Calculated properties

crystal, system, functional, remark, "k_iz (Maxwellian, T_e = 2 eV) [m³/s]", "k_iz (Maxwellian, T_e = 3 eV) [m³/s]", "k_iz (Maxwellian, T_e = 5 eV) [m³/s]", "k_iz (Maxwellian, T_e = 10 eV) [m³/s]"
gaseous IrCp, name: (cyclopentadienyl)iridium, binary-encounter-Bethe (BEB) theory on G0W0 levels//ωB97X-D3(BJ), not checked against measurements, 2.3e-15, 1.1e-14, 4.9e-14, 1.9e-13
gaseous Pt(allyl)2, name: bis(allyl)platinum, binary-encounter-Bethe (BEB) theory on G0W0 levels//ωB97X-D3(BJ), not checked against measurements, 1.3e-15, 8.2e-15, 4.3e-14, 1.9e-13